Hf4 O24 P6 Sr1 [R-3] / HSE / computed min. direct gap 7.08 eV / computed SOC-corrected band gap 7.05 eV / computed lowest direct energy gap with spin–orbit effects 7.06 eV
Cl7 Cs3 W1 [P4/mbm] / HSE / computed min. direct gap 1.40 eV
Br5 Cs3 Zn1 [I4/mcm] / HSE / computed min. direct gap 5.07 eV / computed SOC-corrected band gap 4.91 eV / computed lowest direct energy gap with spin–orbit effects 4.91 eV
As2 Be1 Na1 Zn1 [C2/m] / HSE / computed min. direct gap 1.18 eV / computed SOC-corrected band gap 0.78 eV
CuSnF6 [P-1] / HSE / computed min. direct gap 4.66 eV / computed SOC-corrected band gap 4.65 eV
potassium selenide (K2Se) [Pnma] / HSE / computed min. direct gap 2.95 eV / computed SOC-corrected band gap 2.89 eV
F3 Pb1 Tl1 [R3c] / r²SCAN / computed min. direct gap 4.19 eV / computed SOC-corrected band gap 3.73 eV
Tl2CmP2S7 [C2/m] / HSE / computed min. direct gap 3.06 eV / computed SOC-corrected band gap 2.99 eV
P3 Sc1 Sr3 [P2_1/c] / HSE / computed min. direct gap 2.36 eV / computed SOC-corrected band gap 2.35 eV
Ce1 Hf1 O6 Sr2 [P2_1/c] / HSE / computed min. direct gap 4.32 eV / computed SOC-corrected band gap 4.23 eV / computed lowest direct energy gap with spin–orbit effects 4.24 eV
lead(II) formate (C2H2O4Pb) [P2_12_12_1] / HSE / computed min. direct gap 5.23 eV / computed SOC-corrected band gap 4.71 eV / computed lowest direct energy gap with spin–orbit effects 4.73 eV
Ag2 As1 In1 S4 [P1] / HSE / computed min. direct gap 1.62 eV / computed SOC-corrected band gap 1.51 eV
Ba1 Co1 N1 [Pnma] / HSE / computed min. direct gap 0.90 eV
Cl2 Cu1 F1 Tl1 [I4/mcm] / HSE / computed min. direct gap 2.21 eV / computed SOC-corrected band gap 2.17 eV
CsB5O8 [Pnma] / HSE / computed min. direct gap 7.90 eV / computed SOC-corrected band gap 7.90 eV
Ca6 Ce1 Te8 [Fm-3m] / r2SCAN+rVV10 / computed min. direct gap 0.71 eV / computed SOC-corrected band gap 0.53 eV
Tl(NO3)3·3H2O [R-3] / r2SCAN+rVV10 / computed min. direct gap 2.89 eV / computed SOC-corrected band gap 2.90 eV
Br6 Cu1 Mo1 Rb1 [C2] / HSE / computed min. direct gap 1.49 eV
calcium pyrotantalate (Ca2Ta2O7) [P2_1] / HSE / computed min. direct gap 4.95 eV / computed SOC-corrected band gap 4.88 eV / computed lowest direct energy gap with spin–orbit effects 4.90 eV
B2 Be1 Ca1 O5 [P2_1/c] / GW (G0W0 from r2SCAN) / computed min. direct gap 9.19 eV / quasiparticle weight at the valence band maximum 0.81 / Z_CBM 0.86
Ba7Ca2Mn5O20 [R-3m] / HSE / computed min. direct gap 2.75 eV
Ca1 Mo1 O3 [P2_1/c] / HSE / computed min. direct gap 1.38 eV
KLiMnSe2 [I-4m2] / HSE / computed min. direct gap 3.37 eV
Hg2Ru2O7 [Fd-3m] / HSE / computed min. direct gap 1.22 eV
Ag2 Br8 Cs1 Mo1 [P-1] / r2SCAN+U+rVV10 / computed min. direct gap 0.20 eV
O4 Pt1 Rb4 [C2/m] / HSE / computed min. direct gap 1.51 eV
Sn3F8 [P21/c] / HSE / computed min. direct gap 4.65 eV / computed SOC-corrected band gap 4.49 eV / computed lowest direct energy gap with spin–orbit effects 4.64 eV
F6 Mn3 O1 [P1] / HSE / computed min. direct gap 1.52 eV
C4H11NO4 [Pca2_1] / HSE / computed min. direct gap 6.70 eV / computed SOC-corrected band gap 6.70 eV
Cd2 Ge1 S4 [I-42m] / r2SCAN+rVV10 / computed min. direct gap 2.64 eV
Li1 O4 Rb1 Zn3 [Cm] / HSE / computed min. direct gap 3.43 eV / computed SOC-corrected band gap 3.42 eV
Ag3 Cl2 F6 Os1 [C2/m] / HSE / computed min. direct gap 2.07 eV